Compound; Symmetry; Case; Method; Remark; Result; measured
monoclinic H4MnO2Br2; No. 12; -; r2SCAN; not the ground state; maximum spin magnetic moment on a single atom 4.543 μ_B; -
rutile GeO2; P42/mnm; (101) surface, 4.8 Å film; PBEsol; -; computed minimum direct band gap 3.389 eV; bulk GeO2 (rutile, P42/mnm): band gap 4.68 eV
hexagonal titanium monophosphide (TiP); No. 194; (11-20) surface plane, film thickness 6.9 Å; LDA; -; density of states within about 0.2 eV of the Fermi energy 0.678 states/eV per atom; -
MoCrC2; P63/mmc; neutral C vacancy, 32-atom cell, from the pure elements; PBEsol; -; energy of formation 1.25 eV; -
monoclinic As2PN5; No. 8; Ge substituting for As (GeAs) (4-fold site), 25% Ge doping; r2SCAN; -; "a 14.68 angstrom; lattice constant b 2.790 angstrom; c-axis length 4.589 angstrom; mean dopant–neighbour distance over the 4 closest atoms 1.806 angstrom; volumetric strain based on volume per atom -0.366 %"; -
α-silicon nitride; No. 159; C substituting for N (CN) (site 4 of 4), on 1 of 16 sublattice sites; PBE; -; "a 7.847 angstrom; c-axis length 5.665 angstrom; mean dopant–neighbour distance over the 3 closest atoms 1.820 angstrom; volumetric strain based on volume per atom 1.056 %"; -
Y2Sc3InN6; Pm; -; PET-MAD-S 1.6 (machine-learned potential); -; "Hill shear modulus 60.57 GPa; polycrystalline Young's modulus (Hill) 159.2 GPa; maximum phonon frequency at Γ (simulation cell) 600.4 cm^-1; enthalpy of mixing ΔH_mix from the Cmcm end members YSc2N3 and YIn2N3 -4.093 meV atom⁻¹"; -
Si3Ge3N8; R-3m; -; r2SCAN; -; ΔEf -0.64 eV atom⁻¹; -
orthorhombic platinum silicide; -; (100) surface plane, film thickness 5.6 Å; PBEsol; -; density of states within about 0.2 eV of the Fermi energy 0.617 states/eV per atom; -
B1 aluminum nitride; -; Ga substituting for Al (GaAl), on 1 of 27 sublattice sites; PBE; -; substitution energy E_sub 2.77 eV; -
orthorhombic CoFe; No. 65; (010) surface plane, film thickness 8.0 Å; PET-OMat-S (machine-learned potential); -; γ_surf 2.30 J/m^2; -
cubic CsRbSnCl6; No. 216; -; PBEsol; -; "average high-frequency dielectric constant 2.983; long-wavelength refractive index n∞ averaged over polarisation directions 1.727; linear birefringence (e-ray index minus o-ray index) 0.000"; -